Simulation summary

1. BaGe2PN5 (Pna21): r2SCAN+rVV10 shear modulus 74 GPa, Young's modulus 191 GPa
2. β-As$_2$Te$_3$: r2SCAN+rVV10 shear modulus 23 GPa, Young's modulus 55 GPa
3. Li6Mg2CdSi3Te12 (I-4): DFT (r2SCAN) shear modulus 12 GPa, Young's modulus 31 GPa
4. cubic PtNi$_6$O$_8$ (Fm$\bar{3}$m, no. 225): r2SCAN+U shear modulus 86 GPa, Young's modulus 223 GPa
5. OsGeSi (P4mm): DFT-PBEsol shear modulus 77 GPa, Young's modulus 202 GPa
6. monoclinic GaFe$_2$Bi$_3$O$_9$ (Cc, no. 9): r2SCAN+U shear modulus 42 GPa, Young's modulus 112 GPa
7. W5Si3 (I4/mcm): DFT (r2SCAN) shear modulus 107 GPa, Young's modulus 284 GPa
8. orthorhombic RhLi$_2$H$_3$ (Immm, no. 71): DFT (r2SCAN) shear modulus 45 GPa, Young's modulus 111 GPa
9. orthorhombic InKSb$_4$ (Fdd2, no. 43): DFT (r2SCAN) shear modulus 13 GPa, Young's modulus 33 GPa
10. tetragonal Co$_2$MgO$_4$ (P4$_1$22, no. 91): DFT (r2SCAN) shear modulus 85 GPa, Young's modulus 223 GPa
11. hexagonal V$_3$Nb$_4$ (P6/mmm, no. 191): DFT-PBEsol shear modulus 48 GPa, Young's modulus 131 GPa
12. rhombohedral AlBeSr$_2$ (R3m, no. 160): r2SCAN+rVV10 shear modulus 12 GPa, Young's modulus 30 GPa
13. 4H-SnS$_2$: r2SCAN+rVV10 shear modulus 23 GPa, Young's modulus 57 GPa
14. tetragonal AlMoGe$_2$ (P4$_2$/mnm, no. 136): DFT (r2SCAN) shear modulus 58 GPa, Young's modulus 149 GPa
15. monoclinic Cr$_{16}$O$_{23}$ (C2, no. 5): r2SCAN+U shear modulus 113 GPa, Young's modulus 289 GPa
16. orthorhombic RuS$_2$ (Pnnm, no. 58): DFT (r2SCAN) shear modulus 117 GPa, Young's modulus 286 GPa